Calculated properties

With hybrid DFT (HSE06), we obtain for tetragonal NbAsP (P4/nmm) (remark: doubtful: it includes the strain energy of another functional's geometry) an enthalpy of formation of -0.6 eV per atom.
Calculations on tetragonal RhAu2Zn3 (P4/mmm) with hybrid DFT (HSE06) (remark: doubtful: it includes the strain energy of another functional's geometry) yield an enthalpy of formation of -0.4 eV per atom.
Calculations on rhombohedral LaAuZn2 (R3m) with DFT-PBEsol yield a volume per atom of 21 Å3/atom.
Calculations on tetragonal Rb2CaMgBi2 (P-4m2) with hybrid DFT (HSE06) yield a CBM effective mass of 0.11 m_e.
Calculations on orthorhombic ordered WSi0.5Ge0.5 (Pmmm) with TPSS (remark: doubtful: it includes the strain energy of another functional's geometry) yield an enthalpy of formation of 0.3 eV per atom.
Calculations on orthorhombic Na4Br2IClF4 (Amm2) with SevenNet-l3i5 (machine-learned potential) yield a bulk modulus B of 17 GPa.
Calculations on V2ZrTiN4 (Cmmm) with PET-MAD-S 1.6 (machine-learned potential) (remark: not the ground state) yield a lowest zone-center optical phonon frequency (negative if imaginary) of -178.1 cm-1.
Calculations on ZrPd2Ga (Fm-3m) with DFT (LDA) yield a volume per atom of 16 Å3/atom.